First-principles data

DFT (PBEsol) predicts that RbLiZnS2 (space group C2/c) has a ΔEf of -1.1 eV per atom.
DFT (LDA) gives Zn3S2Te (space group Imm2) (remark: doubtful: it includes the strain energy of another functional's geometry) a ΔEf of -0.7 eV per atom.
DFT (r2SCAN) gives trigonal RbGaAsH (space group P3m1, no. 156) a ΔEf of -0.5 eV per atom.
PET-OMat-S (machine-learned potential) predicts that Rb2BaThSe4 (space group P2/m) has a ΔEf of -1.7 eV per atom.
DFT (r2SCAN) predicts that orthorhombic Zn₃Se₂Te (space group Pmm2, no. 25) has a ΔEf of -0.7 eV per atom.
hybrid DFT (HSE06) predicts that tetragonal Ba₃ZnN₂O (space group P4/mmm, no. 123) has a ΔEf of -1.0 eV per atom.
DFT (LDA) predicts that rhombohedral YScP₂ (space group R3̄m, no. 166) has a ΔEf of -1.6 eV per atom.
DFT (r2SCAN) predicts that rhombohedral ordered Mg₀.₂Cd₀.₂Zn₀.₆Se (space group R3m, no. 160) has a ΔEf of -0.9 eV per atom.
hybrid DFT (HSE06) gives tetragonal Fe₂RuGa₃ (space group P4/mmm, no. 123) (remark: doubtful: it relaxed to a cell whose proportions differ from the given one's by over 8%) a ΔEf of -0.2 eV per atom.
MACE-MPA-0+D3(BJ) (machine-learned potential) gives monoclinic ordered Mg₀.₂₅Cd₀.₂₅Hg₀.₅Se₀.₂₅Te₀.₇₅ (space group Cm, no. 8) a ΔEf of -0.4 eV per atom.
DFT (r2SCAN) predicts that cubic CdO (space group Pm3̄m, no. 221) has a ΔEf of -0.8 eV per atom. Experimentally, CdO (monteponite, Fm-3m) has a formation enthalpy of -61.7 kcal/mol (298 K).
SG4 gives orthorhombic BaPtInSn₂ (space group Imm2, no. 44) a ΔEf of -0.7 eV per atom.